Q: What does r²SCAN+rVV10 give for GaRbSnTe4 [P4/nbm]?
A: The density is 4.88 g/cm³, the energy relative to competing phases is 6 meV per atom and the cohesion energy is 3.04 eV/atom.

Q: What does r²SCAN+rVV10 give for AlNaO6Pd2 [Cmcm]?
A: The density is 4.76 g/cm³, the energy relative to competing phases is -3 meV per atom and the cohesion energy is 4.55 eV/atom.

Task: estimate the DFT-r2SCAN result for Pt5Si2 [R-3m].
Answer: density 15.47 g/cm³, cohesion energy 6.04 eV/atom and electronic density of states at the Fermi level N(EF) 0.33 per eV per atom

Task: estimate the r²SCAN+U result for Co2O6Te [P312].
Answer: density 6.25 g/cm³ and energy relative to competing phases 55 meV per atom

Task: estimate the DFT-PBE result for CsI3Yb [Pnma].
Answer: density 4.84 g/cm³, energy relative to competing phases 8 meV per atom and cohesion energy 2.81 eV/atom

Task: estimate the DFT-r2SCAN result for V2Fe4AlSi [R-3m] (no spin).
Answer: density 7.16 g/cm³, cohesion energy 4.81 eV/atom and electronic density of states at the Fermi level N(EF) 1.107 per eV per atom

Task: estimate the DFT-r2SCAN result for AcCoO3 [Pm-3m].
Answer: density 9.44 g/cm³ and cohesion energy 5.88 eV/atom

Task: estimate the DFT-PBE result for AlMgN3Si [Cc].
Answer: density 3.12 g/cm³, energy relative to competing phases 1 meV per atom and cohesion energy 5.44 eV/atom

Q: What does r²SCAN+rVV10 give for LiNbO3-type NiO3Ti?
A: The density is 5.18 g/cm³ and the cohesion energy is 6.20 eV/atom.
Experimentally, NiO3Ti (R-3) has a density of 5.08 g/cm³.

Q: What does DFT-r2SCAN give for Bi2MoO6 [Fmm2]?
A: The density is 8.00 g/cm³, the energy relative to competing phases is 13 meV per atom and the cohesion energy is 4.76 eV/atom.
Experimentally, Bi2MoO6 (γ'', orthorhombic, metastable) has a density of 7.85 g/cm³ (X-ray density).

Task: estimate the r²SCAN+rVV10 result for RbAuS3 [C2/c].
Answer: density 4.69 g/cm³, energy relative to competing phases 34 meV per atom and cohesion energy 3.30 eV/atom

Q: What does r²SCAN+D4 give for C2Cl4N2S [P2_1/m]?
A: The density is 1.89 g/cm³ and the energy relative to competing phases is 207 meV per atom.